Calculated properties

(001) face of monoclinic HfO2, reconstructed while bare and then modified by O-to-S exchange at 2.8 per nm², recoil ejection of Hf from the surface, kick along the outward normal to the Hf atom, which has 4 Hf-O and 2 Hf-S bonds to the surface and lies 1.16 Å below the highest atom, 1.06 nm² cell at 0 K, one trajectory after a recoil of 16.98 eV, the departing fragment being the kicked atoms with any ligands that hung on them, less any that have broken away; r²SCAN molecular dynamics; surface-normal kinetic energy of the escaping fragment at 117.97 fs: 2.59 eV; surface-normal kinetic energy of the escaping fragment at 154.83 fs: 1.35 eV; surface-normal kinetic energy of the escaping fragment at 209.59 fs: 0.57 eV; surface-normal kinetic energy of the escaping fragment at 270.78 fs: 0.72 eV; surface-normal kinetic energy of the escaping fragment at 321.13 fs: 1.00 eV